B3PW91 predicts that 3C-SiC has a calculated band gap of 2.79 eV. Experimentally, SiC (F-43m) has a band gap of 2.3 eV (β (cubic, 3C)).
PBEsol predicts that a (001)-oriented ZnTa2O6 surface (space group C2, monoclinic) (17.5 Å thick film) has an electron affinity of 2.18 eV.
PBEsol predicts that GaAlInP3 (space group P3m1, trigonal) has a volume of 21.9 Å³/atom.
LDA predicts that Sn substituting for In (site 2 of 2) in InGa3Se4 (space group P3m1) (1 in 6) (remark: doubtful: it includes the strain energy of another functional's geometry) has a substitution energy of 1.26 eV.
PBE gives NaLi2N3C3O3 (space group Cm) an energy of formation of -1.01 eV/atom.
PBE gives a film with its surfaces parallel to the (11-20) planes of TaN (approximately 7 Å thick, with Nb on the outermost Ta sites) a work function of 4.00 eV.
revPBE predicts that a (010)-oriented orthorhombic PtSi surface (7.2 Å thick film) (remark: doubtful: it includes the strain energy of another functional's geometry) has a surface energy of 1.31 J/m2.
PBEsol gives cubic BaTiO3 (space group Pm-3m) a calculated band gap of 1.82 eV. When BaTiO3 (Pm-3m) is measured, the band gap is 3.41 eV (thermal gap from high-temperature equilibrium conductivity (above 600 C), conductivity minimum vs PO2).